DFT results

[Ag(C2H7NO)(H2O)]+ in aqueous media, linear, singlet, ligand bound by 1 amine N, protonated at alcohol O; ligand, in any protonation state: ethanolamine by B3LYP-D4/C-PCM with 12 explicit outer waters -> average Ag–N(amine) bond length 2.144 Å, ⟨r(Ag–OH2)⟩ 2.180 Å, count of donated hydrogen bonds to outer-sphere water 5, hydrogen-bond number N_HB (donor: outer waters, acceptor: solute) 2